DFT results

r²SCAN on r²SCAN+rVV10 geometries gives an N atom (bonded to N; one of 2 alike) of gaseous nitrogen (N2) (molecule in isolation) a ground-state Bader charge of N of 0.00 e and a Q_Bader of N (final state, incl. core-hole charge) of -0.38 e.
r²SCAN on r²SCAN+rVV10 geometries predicts that an N atom (in C3H10AlN; bonded to 3 C and Al) of reacted AlH3(NMe3) (split into C3H11AlN (on Co and Si) and H (on Co)) on bare CoSi2(111), ending in a Si-Co-Si trilayer (coverage 0.91 per nm²) (remark: other products may be lower; the hole is probably overscreened in this small cell) has a Q_Bader of N (final state, incl. core-hole charge) of -1.21 e and a Bader electrons gained by the adsorbate upon core-hole creation (overestimates the charge transfer) of 0.46.
r2SCAN predicts that C on Si's site next to Mg on Si's site in beta-Si3N4 [P63/m] (charge 0) has a Q_N (Bader, single atom at r = 2.6 Å from the defect centre) of -1.59 e, a Q_N (Bader, single atom at r = 2.8 Å from the defect centre) of -1.87 e, a Q_N (Bader, single atom at r = 3.3 Å from the defect centre) of -2.28 e, a Q_N (Bader, single atom at r = 3.5 Å from the defect centre) of -2.32 e, a Q_N (Bader, single atom at r = 3.6 Å from the defect centre) of -2.32 e and a Q_Si (Bader, single atom at r = 3.7 Å from the defect centre) of 3.08 e.
r²SCAN on r²SCAN+rVV10 geometries gives an N atom (in C6H18N3Ti; bonded to 2 C and Ti) of the adsorbed product of the step Ti(NMe2)4 → Ti(NMe2)3* + NMe2* on clean Ru(0001) (adsorbate coverage of 0.99 per nm²) (remark: the product may have lower forms; the hole is probably overscreened in this small cell) a Q_Bader of N (final state, incl. core-hole charge) of -1.19 e and a Bader electrons gained by the adsorbate upon core-hole creation (overestimates the charge transfer) of 0.75.
r²SCAN on r²SCAN+rVV10 geometries gives an N atom (bonded to 2 C and Zr, and to Zn of the surface) of intact adsorbed ZrCp(NMe2)3 on clean a-InGaZnO4 slab (adsorbate coverage of 0.86 per nm²) (remark: one small patch, and a learned potential made the glass; at best metastable, as a reacted form is lower) a ground-state Bader charge of N of -1.26 e, a Q_Bader of N (final state, incl. core-hole charge) of -1.20 e and a Bader electrons gained by the adsorbate upon core-hole creation (overestimates the charge transfer) of 0.24.
r²SCAN on r²SCAN+rVV10 geometries predicts that an N atom (bonded to N) of intact adsorbed N2O on a-Al2O3 with F coverage of 7.2 nm⁻² (adsorbate coverage of 0.90 per nm²) (remark: one small patch, and a learned potential made the glass; the surface is metastable, as it has a lower form; less sure, as electrons probably drifted into a level that the hole pulls down) has a Q_Bader of N (final state, incl. core-hole charge) of -0.18 e and a Bader electrons gained by the adsorbate upon core-hole creation (overestimates the charge transfer) of 0.30.
r²SCAN on r²SCAN+rVV10 geometries gives an N atom (in N2, which has no bond to the surface; bonded to N; one of 2 alike) of reacted N2O (split into N2 (with no bond to the surface) and O (on Si)) on bare Si(100) in the p(2×2) buckled-dimer reconstruction (adsorbate coverage of 0.85 per nm²) (remark: other products may be lower) a ground-state Bader charge of N of -0.18 e.
r²SCAN on r²SCAN+rVV10 geometries gives an N atom (in C11H22HfN3; bonded to 2 C and Hf; one of 2 alike) of reacted HfCp(NMe2)3 (split into C11H22HfN3 (on Al and Ru) and H (on Ru)) on clean RuAl(110) (adsorbate coverage of 1.00 per nm²) (remark: other products may be lower) a ground-state Bader charge of N of -1.28 e and a full span of initial-state N 1s XPS shifts within the set of like atoms (highest − lowest) of 0.12 eV.